{"formula": "gas-phase dissociative electron attachment e⁻ + SbH2(SMe) → SbH2⁻ + SMe", "xc": "B2GP-PLYP-D3(BJ)//ωB97X-D3(BJ)", "remark": "not checked against measurements", "0 K thermochemical limit for the reaction [eV]": 1.10}
{"formula": "fluorine interstitial in low-density a-InGaZnO4 with a density of 5.24 g cm⁻³", "case": "fluoride site at q = -1, bond lengths F–Ga 2.18 Å, F–In 2.20 and 2.33 Å, Fermi level at the CBM, relative to ½F2", "xc": "HSE06 (relaxed in HSE06)", "remark": "a learned potential made the glass; not checked against measurements; one site in one model", "E^f (q = -1) [eV]": -2.74}
{"formula": "non-crystalline Ta2O5 with 4.7 surface OH groups per square nanometer", "case": "reaction [C4H9S]* + MoO2Cl2 → Cl* + [C4H9S]MoO2Cl at a full inhibitor layer of butanethiol (bound by BuSH + OH* → C4H9S* + H2O; 3.1 per nm²), surface cell area 1.27 nm², p = 10 Pa", "xc": "transition-state theory on rev-vdW-DF2//r²SCAN+rVV10", "remark": "not checked against measurements; an unconfirmed saddle; one patch of a glass that a learned potential made; the slab has a lower form; with estimated vibrations", "log10 of the net rate per site in s⁻¹ at 250 °C, ignoring competing reactions": 0.8, "log10 of the net rate per site in s⁻¹ at 400 °C, ignoring competing reactions": 0.2, "log10 of the net rate per site in s⁻¹ at 550 °C, ignoring competing reactions": -0.1}
{"formula": "(La, Al) co-substituted perovskite SrTiO3 (1 La on Sr sites and 1 Al on Ti sites per 4 formula units)", "case": "lowest-energy config. found, (110) film, ε_biaxial = +2%, SG P1", "xc": "DFT (LDA)", "remark": "not checked against measurements; for one orientation of the dopants", "energy of the strained cell relative to the stress-free cell [meV per formula unit]": 46.2, "average biaxial stress (+ tensile, − compressive) [GPa]": 6.8}
{"formula": "substoichiometric polar Pca2_1 ZrO2 with uncompensated oxygen vacancies occupying 3.12% of the O sublattice", "case": "(111) film, ε_biaxial = -2%, Zr32O62 per cell", "xc": "r²SCAN+rVV10", "density ρ [g/cc]": 6.163, "effective phonon frequency of the polar modes [cm⁻¹]": 326}
{"formula": "a 6-atom Au cluster on monolayer WSe2", "case": "lowest form found, unreacted with the surface", "xc": "DFT-PBEsol", "remark": "the same calculation in r2SCAN+rVV10 missed its lab check", "energy per atom to break the cluster up completely into isolated adatoms on the surface [eV]": 1.48, "reaction energy for cluster(N) → cluster(N−1) + isolated adatom, all adsorbed [eV]": 2.43, "energy per atom relative to the bulk metal [eV]": 1.24, "binding energy per atom relative to free atoms (positive = bound) [eV]": 2.49, "E_frag (4 + 2 atoms, fragments adsorbed) [eV]": 1.93, "E_frag (3 + 3 atoms, fragments adsorbed) [eV]": 2.90}
{"formula": "3C-silicon carbide", "sg": "F-43m", "case": "carbon divacancy, 3C polytype, charge +1, spin 1/2, about Cs symmetry, nucleus: C with 4 Si at 1.87 to 1.90 Å, 1.87 Å from the atom with the most spin, mean of 2 alike, the lower in isotropic coupling's size of 2 such", "xc": "DFT-HSE06", "isotropic ¹³C hyperfine coupling constant [MHz]": 11.3, "dipolar part of the ¹³C hyperfine interaction, (A∥ − A_iso)/2 [MHz]": 2.11, "site spin magnetisation (Voronoi-cell integration) [electrons]": 0.020, "net s-electron spin within the atom's projector augmented-wave sphere [electrons]": 0.002, "N_p↑ − N_p↓ in the atom's PAW sphere [electrons]": 0.009}
{"formula": "bare W(110)", "case": "surface W atom (bonded to 10 W, and to 2 C and Ru of the adsorbate; 0.1 Å above the adsorbate-free surface's top heavy atom) beside intact adsorbed Ru(EtCp)2, coverage 0.88 per nm²", "xc": "PBEsol ΔSCF on r²SCAN+rVV10 geometries", "remark": "its lab check passed, but had no case like this; partly dissociated, with a bond stretched by over 18%", "binding energy E_b of the tungsten 4f7/2 level with respect to the Fermi energy after calibration to one experimental line [eV]": 31.41, "binding energy offset of the tungsten 4f7/2 photoemission peak from the substrate's own peak [eV]": 0.02}
{"formula": "N dangling bond (backed by three Ga) near the interface of SiO2 on the polar faces of Al0.25Ga0.75N", "case": "0.9 Å into the Al0.25Ga0.75N from interface 2, the N face, (000-1), of Al0.25Ga0.75N against SiO2, total charge +1, reaction: N-H + H on an anion → bare N + H2", "xc": "r²SCAN + harmonic transition-state theory", "remark": "one path at one site in one model; a lower spin state wasn't relaxed; only H's modes are counted; no tunnelling; not checked against measurements", "deuterium kinetic isotope effect (k_H/k_D) on the forward rate constant at 125 °C": 12.2, "deuterium kinetic isotope effect (k_H/k_D) on the forward rate constant at 400 °C": 4.1}
{"formula": "pristine RuAl (110) facet", "case": "O atom (bonded to H and C, and to Ru of the surface) of intact adsorbed MeOH, adsorbate coverage of 1.00 per nm²", "xc": "r²SCAN on r²SCAN+rVV10 geometries", "Bader charge on O in the ground state [e]": -1.17, "O Bader charge (core-hole state, incl. hole charge) [e]": -0.83, "Bader electron gain ΔN of the adsorbate in response to core ionization (overestimates the transferred charge)": 0.45}
{"formula": "gaseous GeBr3I", "case": "name: tribromoiodogermane", "xc": "B2GP-PLYP-D3(BJ)//ωB97X-D3(BJ)", "vertical IP [eV]": 9.99}
{"formula": "wurtzite GaN co-doped with Mg (8.33% of cation sites) and Si (8.33% of cation sites)", "case": "zero stress, single Ga40Mg4Si4N48 SQS, monodomain state", "xc": "r²SCAN+rVV10", "remark": "not checked against measurements", "stiffness coefficient C11 [GPa]": 353, "stiffness coefficient C12 [GPa]": 133, "stiffness coefficient C13 [GPa]": 98, "stiffness coefficient C33 [GPa]": 381, "stiffness coefficient C44 [GPa]": 95}
{"formula": "Si(001)-2×1 surface without adsorbates", "case": "band of the As-H stretch of AsH2 bonded to Si (the higher in wavenumber of 2 such; one mode per cell) at the reacting site after the step AsH3(g) → AsH2* + H* (at the two atoms of one dimer (bare Si and bare Ge)), slab model with a cell area of 2.4 nm²", "xc": "DFT-PBEsol", "remark": "not checked against measurements; the product may have lower forms", "out-of-plane IR intensity per cell [km/mol]": 2.8}
{"formula": "zinc-blende indium(III) phosphide", "case": "Y substituting for In, charge state 0, 1×10²⁰ defects per cm³", "xc": "HSE06 (partly with r²SCAN force constants) + T-matrix and Boltzmann transport", "remark": "the same calculation in r2SCAN missed its lab check", "lattice contribution to thermal conductivity at 300 K including boundary scattering with L_b = 20 nm [W/m-K]": 4.31, "lattice contribution to thermal conductivity at 300 K including boundary scattering with L_b = 100 nm [W/m-K]": 10.0, "lattice contribution to thermal conductivity at 300 K including boundary scattering with L_b = 1000 nm [W/m-K]": 19.4}
{"formula": "vapor-phase elimination of atomic O from Ta(O)H to give TaH", "xc": "CCSD(T)//ωB97X-D3(BJ)", "remark": "not checked against measurements; includes a large, rough spin-orbit shift; a ground state's spin is unsure", "bond dissociation energy at 0 K [eV]": 7.99}
{"formula": "HCl adsorbed at 4.5 nm⁻² on hydroxylated bixbyite In2O3(111) bearing 3.4 bridge-bonded OH per nm²", "case": "in-plane supercell area: 1.78 nm2", "xc": "r²SCAN+rVV10", "remark": "a rebuilt layer, which a real surface needn't reach", "N_broken (back bonds, per cell)": 3}
{"formula": "Σ19 (532)[-111] symmetric tilt grain boundary in fcc Rh", "xc": "PBEsol + Landauer transport", "remark": "the same calculation in r2SCAN missed its lab check", "Sharvin-corrected specific resistance [fΩ m²]": 0.445, "1 − T̄ (T̄ = mean electron transmission probability) [%]": 50.5, "specific Landauer conductance (per unit area) [×10¹⁵ S/m²]": 1.136}
{"formula": "amorphous SiO2 substrate (OH density 4.1/nm²) after the Ru(tmm)(CO)3 precursor chemisorbs on O-H* without ligand loss to give O-Ru(CO)3(tmm·H)*", "case": "reaction Ru(CO)3(tmm·H)* + H2 → RuH(CO)3(tmm·H)* + H* (with that H on an atom that held the fragment), 1.45 nm² periodic slab model", "xc": "HSE06-D3(BJ)//r²SCAN+rVV10", "remark": "not checked against measurements; a product has no bond to the surface, and might desorb; one patch of a glass that a learned potential made; other bonds change too; the slab has a lower form", "ΔE_rxn (separated reactants → adsorbed products) [eV]": -0.61}
{"formula": "hexagonal niobium mononitride (NbN)", "sg": "P-6m2", "case": "neutral N vacancy, rich limits from the elemental reference phases or the onset of spontaneous vacancy formation, neglecting secondary compound phases", "xc": "DFT-r2SCAN", "remark": "not checked against measurements", "E_f (Nb-rich) [eV]": 1.96, "E_f (N-rich) [eV]": 4.62}
{"formula": "polar orthorhombic (Pca21) Hf0.5Zr0.5O2 with Sc on 6.25% of the cation sites and compensating vacancies on 1.56% of the O sites", "case": "clamped to the polar phase's (111) plane at -1% biaxial strain, in its own lowest orientation, one quasi-random Hf15Zr15Sc2O63 cell", "xc": "r²SCAN+rVV10", "Sc effective coordination number": 6.3, "average bond distance of Sc to its bonded neighbors [Å]": 2.130, "Hf effective coordination number": 6.7, "average bond distance of Hf to its bonded neighbors [Å]": 2.123, "Zr effective coordination number": 6.7, "average bond distance of Zr to its bonded neighbors [Å]": 2.136}
{"formula": "amorphous phase of In-Ga-Zn-O with 1:1:2 cation stoichiometry", "case": "O atom (bonded to 1 In, 1 Ga and 2 Zn at 1.85 to 2.21 Å), defect-free, melt-quenched sample 1", "xc": "DFT-r2SCAN", "remark": "such values missed their lab check; a learned potential made the glass", "¹⁷O NMR quadrupolar coupling parameter C_Q [MHz]": 3.58, "quadrupole asymmetry parameter η": 0.24}
{"formula": "reaction Mo((CH3)3CN)2(N(CH3)2)2(g) + 3/4 NH3(g) → Mo(s) + 5/2 CH3C(CH3)NH(g) + 2 HN(CH3)2(g) + 1/4 CH3CN(g)", "xc": "rev-vdW-DF2", "remark": "this method missed its lab check, putting depositions too far uphill", "E_elec(products) − E_elec(reactants) [eV]": 1.93, "reaction free energy at 200 °C with each gas at 1 bar [eV]": -0.64, "reaction free energy at 300 °C with each gas at 1 bar [eV]": -1.14, "reaction free energy at 400 °C with each gas at 1 bar [eV]": -1.63}
{"formula": "non-crystalline In-Ga oxide of metal composition In:Ga = 1:5", "case": "O atom (bonded to 2 In and 1 Ga; 3.36 Å from the defect) at interstitial H (charge -1; as a hydroxyl; nearest metals Ga at 2.5 Å, In at 2.5 Å, Ga at 2.5 Å, Ga at 2.8 Å and In at 2.9 Å)", "xc": "LAK on r²SCAN geometries", "remark": "such values missed their lab check; a learned potential made the glass; metals trap two of the electrons, and in HSE06 such forms are almost never as stable as charge +1", "¹⁷O NMR quadrupolar coupling parameter C_Q [MHz]": 4.53}
{"formula": "fluorite-type PtAl2", "sg": "Fm-3m", "case": "averaged over orientations, single crystal with fully diffuse surfaces", "xc": "r²SCAN with spin–orbit coupling + a Boltzmann size-effect model", "remark": "not checked against measurements; its bulk resistivity comes from a calculation that missed its lab check", "electrical resistivity at T = 295 K for a square cross-section interconnect line with 5 nm width [uOhm cm]": 24.5, "electrical resistivity at T = 295 K for a square cross-section interconnect line with 10 nm width [uOhm cm]": 16.0, "electrical resistivity at T = 295 K for a square cross-section interconnect line with 20 nm width [uOhm cm]": 11.7, "electrical resistivity at T = 295 K for a square cross-section interconnect line with 50 nm width [uOhm cm]": 9.13}
{"formula": "the reaction NbH3Cp2* → NbH3(Cp)* + (Cp)* on Si-terminated NbSi2(10-12)", "xc": "harmonic transition-state theory on r²SCAN+rVV10//rev-vdW-DF2", "remark": "the same calculation in rev-vdW-DF2 missed its lab check on barriers", "200 °C forward rate constant, log10(k/s⁻¹)": 7.9, "300 °C forward rate constant, log10(k/s⁻¹)": 8.6, "400 °C forward rate constant, log10(k/s⁻¹)": 9.1, "log10 of the reaction probability per gas-surface collision at 300 °C": 0.0}
{"formula": "gas-phase DEA channel TiF(OH) + e⁻ → TiF + OH⁻", "xc": "CCSD(T)//ωB97X-D3(BJ)", "remark": "not checked against measurements", "0 K thermochemical limit for the reaction [eV]": 3.67}
{"formula": "gas-phase dissociative electron attachment e⁻ + Co(NMe2)2 → Co(NMe2)⁻ + NMe2", "xc": "r²SCAN-D4//ωB97X-D3(BJ)", "remark": "not checked against measurements", "0 K thermochemical limit for the reaction [eV]": 1.95}
{"formula": "gas-phase reaction Ir(acac)3 → Ir(acac)2 + acac", "case": "acac: acetylacetonate", "xc": "RPBE//PBE0-D3(BJ)", "remark": "not checked against measurements", "298 K enthalpy of reaction [kJ mol⁻¹]": 226.7}
{"formula": "Mo((CH3)3CNH2)(NH)* → Mo(NH)* + (CH3)3CNH2* on the Mo/N-terminated β-Mo2N(001) surface", "xc": "harmonic transition-state theory on r²SCAN+rVV10//rev-vdW-DF2", "remark": "the same calculation in rev-vdW-DF2 missed its lab check on barriers; the program warned about an electronic state; no saddle, and the path may rise further", "log10 of the reverse reaction rate per site in s⁻¹ at unit coverages and 300 °C": 10.6}
{"formula": "hcp-Ru STGB (11-23)[1-100] with W solute", "case": "areal solute density 1/0.83 nm⁻²", "xc": "DFT-r2SCAN", "remark": "not checked against measurements; the host has moments that may be an artifact", "E(solute at its most stable site on either fracture surface) − E(solute on a substitutional site in bulk Ru) [eV]": -0.30}
{"formula": "gaseous Cu(OH)(dmap)⁻", "case": "singlet, rearranged, anion of: (1-dimethylamino-2-propoxo)(hydroxo)copper", "xc": "ωB97X-D3(BJ)", "minimum internuclear distance r_min(Cu–O) [Å]": 1.836, "Cu-N internuclear distance [Å]": 4.854}
{"formula": "D022 niobium trialuminide", "case": "D0_22 structure, orientation-averaged, single crystal, diffuse surface scattering (p = 0)", "xc": "PBEsol + a Boltzmann size-effect model", "remark": "not checked against measurements; its bulk resistivity comes from a calculation that missed its lab check", "electrical resistivity at T = 295 K for a square cross-section interconnect line with 5 nm width [uOhm cm]": 176, "electrical resistivity at T = 295 K for a square cross-section interconnect line with 10 nm width [uOhm cm]": 102, "electrical resistivity at T = 295 K for a square cross-section interconnect line with 20 nm width [uOhm cm]": 62.9, "electrical resistivity at T = 295 K for a square cross-section interconnect line with 50 nm width [uOhm cm]": 38.4}